Computed values

When a neutral titanium vacancy in tetragonal NbTaTiC3 (space group I4mm, tetragonal) (30-atom cell) is calculated with DFT-PBEsol, the average DOS within approximately ±0.4 eV of the Fermi level is 0.277 states/eV per atom.
When hexagonal WTaSe4 (space group P-6m2, hexagonal) is calculated with rev-vdW-DF2, the average DOS within approximately ±0.4 eV of the Fermi level is 0.373 states/eV per atom.
When gallium-site tin in rhombohedral AlGaPSb (space group R3m, rhombohedral) (1 in 7) is calculated with DFT-PBE, the average DOS within approximately ±0.4 eV of the Fermi level is 0.147 states/eV per atom.
We ran DFT-r2SCAN on a neutral In vacancy (next to 8 In and 2 Ni) in KNi2In9 (space group P6/mmm) (24-atom cell) and found that its average DOS within approximately ±0.4 eV of the Fermi level is 0.302 states/eV per atom.
When Cu3Au-type InLa3 is calculated with DFT-PBEsol, the average DOS within approximately ±0.4 eV of the Fermi level is 1.214 states/eV per atom.
We ran DFT-PBE on gallium-site silicon in rhombohedral GaInNSb (space group R3m, rhombohedral) (1 in 7) and found that its average DOS within approximately ±0.4 eV of the Fermi level is 0.232 states/eV per atom.
We ran DFT-PBE on cubic Cd3Au (space group Pm-3m, cubic) and found that its average DOS within approximately ±0.4 eV of the Fermi level is 0.243 states/eV per atom.
When a neutral silicon vacancy in tetragonal tungsten disilicide (space group I4/mmm, tetragonal) (under -0.5% of biaxial strain in the (001) plane, 27-atom cell) is calculated with DFT (LDA), the average DOS within approximately ±0.4 eV of the Fermi level is 0.329 states/eV per atom.
When tungsten-site vanadium in trigonal WNbSSe3 (space group P3m1, trigonal) (1 in 4) is calculated with GFN1-xTB (tight binding), the average DOS within approximately ±0.4 eV of the Fermi level is 0.736 states/eV per atom.
When a neutral Ti-on-Ta antisite in TiTaSiGe (space group Pmm2) (32-atom cell) is calculated with DFT-PBEsol, the average DOS within approximately ±0.4 eV of the Fermi level is 0.532 states/eV per atom.
When monoclinic SnZrS4 (space group P2/m, monoclinic) is calculated with PBE+D3(BJ), the average DOS within approximately ±0.4 eV of the Fermi level is 0.107 states/eV per atom.
We ran WC on delafossite PdCoO2 (space group R-3m) and found that its average DOS within approximately ±0.4 eV of the Fermi level is 0.263 states/eV per atom.
When a neutral carbon vacancy in tetragonal LuNi2B2C (lutetium nickel borocarbide) (space group I4/mmm, tetragonal) (30-atom cell) is calculated with DFT (LDA), the average DOS within approximately ±0.4 eV of the Fermi level is 0.394 states/eV per atom.
When rhombohedral Sn6Cu3Au2Pd (space group R3, rhombohedral) is calculated with TPSS, the average DOS within approximately ±0.4 eV of the Fermi level is 0.339 states/eV per atom.
We ran DFT-PBE on a neutral germanium vacancy (site 5 of 5) in trigonal SnGe5 (space group P3m1, trigonal) (24-atom cell) and found that its average DOS within approximately ±0.4 eV of the Fermi level is 0.253 states/eV per atom.
When zinc at a substitutional site in hcp copper (space group P6_3/mmc, hexagonal) (under -1.2% of biaxial strain in the (0001) plane, 4.17% Zn) is calculated with optB88-vdW, the average DOS within approximately ±0.4 eV of the Fermi level is 0.331 states/eV per atom.
We ran DFT-r2SCAN on silicon-site arsenic (5-fold site) in tetragonal IrLaSi3 (space group I4mm, tetragonal) (1 in 15) and found that its average DOS within approximately ±0.4 eV of the Fermi level is 0.293 states/eV per atom.
We ran DFT-PBE on TaW3C4 (space group Pmm2) and found that its average DOS within approximately ±0.4 eV of the Fermi level is 0.338 states/eV per atom.
When rhombohedral W2VN3 (space group R32, rhombohedral) is calculated with RPBE, the average DOS within approximately ±0.4 eV of the Fermi level is 0.508 states/eV per atom.
We ran SCAN on B2 ZnAu and found that its average DOS within approximately ±0.4 eV of the Fermi level is 0.226 states/eV per atom.
We ran r²SCAN+rVV10 on molybdenum-site chromium in hexagonal MoTaS4 (space group P-6m2, hexagonal) (under +1% of biaxial strain in the (0001) plane, 1 in 4) (remark: doubtful: the cells may differ in a second way, such as a distortion that only some of them made, so their differences needn't come from the stated change) and found that its average DOS within approximately ±0.4 eV of the Fermi level is 0.313 states/eV per atom.
When a neutral scandium vacancy in L12 scandium trialuminide (space group Pm-3m, cubic) (32-atom cell) is calculated with DFT-PBEsol, the average DOS within approximately ±0.4 eV of the Fermi level is 0.349 states/eV per atom.
When a neutral indium vacancy in cubic GaInAu (space group F-43m, cubic) (24-atom cell) is calculated with DFT-PBEsol (remark: doubtful), the average DOS within approximately ±0.4 eV of the Fermi level is 0.369 states/eV per atom.
When C15 Ni2Zr is calculated with LDA (VWN), the average DOS within approximately ±0.4 eV of the Fermi level is 1.019 states/eV per atom.
When monoclinic Ga4Se2STe3 (space group Cm, monoclinic) is calculated with DFT (LDA), the average DOS within approximately ±0.4 eV of the Fermi level is 0.260 states/eV per atom.
We ran vdW-DF-cx on a neutral Mo vacancy (site 2 of 2) in TaWMo2S8 (space group Pmm2) (24-atom cell) and found that its average DOS within approximately ±0.4 eV of the Fermi level is 0.587 states/eV per atom.
When a neutral thallium vacancy in tetragonal TlPd5As (space group P4/mmm, tetragonal) (28-atom cell) is calculated with DFT (LDA), the average DOS within approximately ±0.4 eV of the Fermi level is 0.340 states/eV per atom.
When nitrogen-site oxygen in orthorhombic V3GeN (space group Cmcm, orthorhombic) (1 in 6) is calculated with DFT-PBEsol, the average DOS within approximately ±0.4 eV of the Fermi level is 0.790 states/eV per atom.
We ran revPBE on CoNiSi4 (space group R-3m) and found that its average DOS within approximately ±0.4 eV of the Fermi level is 0.217 states/eV per atom.
We ran DFT (LDA) on a nanosheet of C2AsPTe and found that its average DOS within approximately ±0.4 eV of the Fermi level is 0.231 states/eV per atom.
We ran rev-vdW-DF2 on Cr substituting for Mo (site 3 of 3) in Mo3VS7Se (space group P3m1) (11.1% Cr) and found that its average DOS within approximately ±0.4 eV of the Fermi level is 0.189 states/eV per atom, its DOS spin polarization near E_F is -14.16 %, its total magnetization of the cell is 2.078 Bohr magnetons and its highest spin moment of any atom is 0.646 Bohr magnetons.
When MgPd3N3F3 (space group Pm) is calculated with DFT-PBEsol, the average DOS within approximately ±0.4 eV of the Fermi level is 0.404 states/eV per atom.